First-principles data

1. BaAl₂ZrO₆ in P4/mmm: r²SCAN hole mass (harmonic mean over directions) 1.823 m_e
2. PF4Br in P4/nmm: DFT-LDA (remark: doubtful) hole mass (harmonic mean over directions) 2.000 m_e
3. ordered Ga₀.₇₅Al₀.₂₅N in Pm, -3% equibiaxial strain in (001), other strain components zero: PBE+D3 hole mass (harmonic mean over directions) 0.580 m_e, energy relative to the unstrained cell 29.77 meV/atom, mean in-plane stress, positive in tension -14.90 GPa
4. NaAsNBr in R3m, at the lattice parameters of NaAsNCl: GGA-PBEsol hole mass (harmonic mean over directions) 0.598 m_e